a Mo vacancy near the interface of h-BN on monolayer MoS2, 3.1 Å into the monolayer MoS2 from interface 2, at a site bonded to 6 S
functional: r2SCAN+rVV10
remark: one site in one model; one charge is only metastable; the carrier is trapped on other atoms nearby; not converged with the cell's size; the same calculation in HSE06 missed its lab check
(-2/-3) charge transition level above the VBM of monolayer MoS₂: 2.10 eV

S vacancy near the a-SiO₂/monolayer-MoS₂ interface, 1.5 Å into the monolayer MoS2 from interface 2, at a site bonded to 3 Mo
functional: r2SCAN+rVV10
remark: one site in one model; one charge is only metastable; the defect moves or rebonds away from this site; not converged with the cell's size; the same calculation in HSE06 missed its lab check
(+1/0) charge transition level above the VBM of monolayer MoS₂: -0.03 eV

S on O's site near the interface of amorphous Al2O3 on monolayer MoS2, 1.0 Å into the amorphous Al2O3 from interface 1, at a site bonded to 3 Al
functional: HISS
remark: one site in one model; a metastable level in HSE06; includes a wider rearrangement of the stack; not converged with the cell's size; the same calculation in HSE06 missed its lab check
(+2/+1) charge transition level above the VBM of monolayer MoS₂: 0.96 eV
(+1/0) charge transition level above the VBM of monolayer MoS₂: 0.49 eV

O-Hf3 dangling bond near the amorphous-HfO₂/monolayer-MoS₂ heterointerface, 1.5 Å into the amorphous HfO2 from interface 2
functional: r2SCAN+rVV10
remark: one site in one model; a metastable level in HSE06; the same calculation in HSE06 missed its lab check
(0/-1) charge transition level above the VBM of monolayer MoS₂: 0.11 eV